First-principles data

At the r2SCAN on HSE06 geometries level, the N_O–Ge_La complex in hexagonal La2O3 (#164) (charge +3, spin 1/2, on the O site with 4 La at a mean 2.39 Å, about C1 symmetry, nucleus: La with 7 O at 2.39 to 2.75 Å, 5.37 Å from the atom with the most spin) (remark: the isotropic part lacks core polarization) shows an A_iso(¹³⁹La) of 10.3 MHz and a ¹³⁹La dipolar hyperfine term A_dip (A∥ = A_iso + 2A_dip) of 2.45 MHz.